Simulation summary

Formula	Case	Functional	Remark	Result
polar orthorhombic (Pca21) HfO2 with Sr on 3.12% of the cation sites, compensating vacancies on 1.56% of the O sites and uncompensated vacancies on 1.56% of the O sites	stress-free, one quasi-random Hf31SrO62 cell, single domain, axis 1 the long one and 3 along the polarization as counted from fluorite	DFT (PBEsol)	not checked against measurements	piezoelectric constant e33 -1.39 C/m²; piezoelectric constant e31 -1.30 C/m²; piezoelectric constant e32 -1.39 C/m²; piezoelectric constant e15 -0.19 C/m²; piezoelectric constant e24 0.64 C/m²
Ga2O3 (amorphous)	O atom (neighbours Ga at 1.82 Å (which has 4 O), Ga at 1.97 Å (6 O), Ga at 1.98 Å (5 O)), defect-free, quenched sample 5, 1 eV broadening, energy scale calibrated to ZnO's measured peak	LAK with a full core hole on r2SCAN geometries	such values missed their lab check; a learned potential made the glass	onset of the O K-edge absorption (where the cross-section reaches 0.25 Mb) 532.55 eV; centroid of the O K-edge absorption (over 528 to 548 eV) 538.92 eV; peak energy of the O K-edge absorption (1st of 4 peaks) 534.9 eV; peak energy of the O K-edge absorption (2nd of 4 peaks) 539.6 eV; peak energy of the O K-edge absorption (3rd of 4 peaks) 542.0 eV; peak energy of the O K-edge absorption (4th of 4 peaks) 546.8 eV